Formula	Symmetry	Case	Theory	Remark	Surface energy [J m⁻²]
Ti4In3	P63/m	(10-11) surface, 7.8 Å film	r2SCAN+D3(BJ)-ATM	doubtful: it includes the strain energy of another functional's geometry	1.78
(11-20)-oriented Ni₃CuAl₃ surface	R3m, rhombohedral	t_film = 6.7 Å	PBEsol	-	1.57
Li3UO4	I4/mmm	(100) surface, 6.7 Å film	PBEsol+U+SOC	doubtful: it includes the strain energy of another functional's geometry	0.77
(10-11)-oriented HfTa₂Nb₂ surface	R-3m, rhombohedral	t_film = 11.7 Å	r²SCAN	-	2.61
V2Ni3	Cmcm	(100) surface, 6.3 Å film	MACE-MPA-0 (machine-learned potential)	-	2.34
CaCoSb2	P4/nmm	(100) surface, 8.5 Å film	HSE06	doubtful: it includes the strain energy of another functional's geometry	0.53
(100)-oriented Sr₄Sb₂O surface	I4mm, tetragonal	t_film = 7.4 Å	r²SCAN	-	0.85
(010)-oriented CaZr₅N₆ surface	C2/m, monoclinic	t_film = 9.7 Å	HISS	doubtful: it includes the strain energy of another functional's geometry	3.43
(100)-oriented Sr₂SnSb₂ surface	P4/mbm, tetragonal	t_film = 8.2 Å	PET-OMAD-S (machine-learned potential)	-	0.50
(001)-oriented Ti₅NbRu₆ surface	Immm, orthorhombic	t_film = 19.5 Å	PET-MAD-S 1.6 (machine-learned potential)	-	2.67
(110)-oriented ZrPbO₄ surface	I4₁/a, tetragonal	t_film = 3.7 Å	WC	doubtful: it includes the strain energy of another functional's geometry	1.01
(100)-oriented germanium disulfide surface	Fdd2, orthorhombic	t_film = 11.9 Å	r²SCAN	doubtful: the cells may differ in a second way, such as a distortion that only some of them made, so their differences needn't come from the stated change	0.41
(110)-oriented Pt₅Ge surface	C2/m, monoclinic	t_film = 8.9 Å	BEEF-vdW	doubtful: it includes the strain energy of another functional's geometry	1.34
(110)-oriented Nb₅WMn₄ surface	P4/mmm, tetragonal	t_film = 8.7 Å	HSE06	doubtful: it includes the strain energy of another functional's geometry	1.78
Sc2TeSe	P-6m2	(11-20) surface, 3.9 Å film	r²SCAN	-	0.49
(001)-oriented TiIrGe surface	Pnma, orthorhombic	t_film = 14.7 Å	mBEEF	doubtful: it includes the strain energy of another functional's geometry	2.32
(101)-oriented SrNi₄In₂ surface	I4/mcm, tetragonal	t_film = 8.3 Å	r²SCAN	-	1.18
LiSn3BiTe5	R3m	(11-20) surface, 6.6 Å film	HSE06	-	0.35
CoPTe	P21/c	(001) surface, 11.5 Å film	r²SCAN	doubtful: it includes the strain energy of another functional's geometry	0.77
(100)-oriented antimony oxysulfide surface	Cmc2₁, orthorhombic	t_film = 5.8 Å	PBEsol	-	0.53
(11-20)-oriented LiTl₂GaF₆ surface	P-3m1, trigonal	t_film = 11.7 Å	HSEsol	doubtful: it includes the strain energy of another functional's geometry	0.07
(001)-oriented Ca₂Ir₂GaAl surface	C2/c, monoclinic	t_film = 6.2 Å	PBEsol	-	1.24
Ta7Cr6	R-3m	(10-11) surface, 12.6 Å film	HSE06	doubtful: it includes the strain energy of another functional's geometry	3.25
TiWB2	Amm2	(110) surface, 6.6 Å film	PBEsol	-	3.54
(100)-oriented Ag₂Cu surface	P4/nmm, tetragonal	t_film = 9.9 Å	LDA	doubtful: it includes the strain energy of another functional's geometry	1.44
(100)-oriented orthorhombic cadmium metastannate surface	-	t_film = 5.6 Å	r2SCAN+D3(BJ)-ATM	-	1.40
(010)-oriented Zr₆C₂O surface	Pnnm, orthorhombic	t_film = 8.5 Å	PBEsol	-	2.36
(100)-oriented Sr₂CuGe₂O₇ surface	P-42₁m, tetragonal	t_film = 12.4 Å	PET-OMat-S (machine-learned potential)	-	0.89
(110)-oriented Ag₃Al₇ surface	C2/m, monoclinic	t_film = 5.8 Å	r²SCAN	-	0.76
(110)-oriented RuIrCuAl surface	P4mm, tetragonal	t_film = 8.1 Å	r²SCAN	-	2.18
(010)-oriented Ti₄Ni₂P₃ surface	Amm2, orthorhombic	t_film = 5.4 Å	MACE-MPA-0 (machine-learned potential)	-	1.96
(001)-oriented Au₅Cu₄ surface	I4/mmm, tetragonal	t_film = 7.3 Å	PBEsol	-	1.42